Crystal & System & Functional & Shortest bond from adsorbate O to surface Ru [Å] & Largest change in O-H bond length on adsorption [Å] \\
\hline
H2O adsorbed on Ru(0001), with a quarter layer of O in hcp hollows (2×2) & coverage 0.99 per nm², intact & r²SCAN+rVV10 & 2.24 & 0.009 \\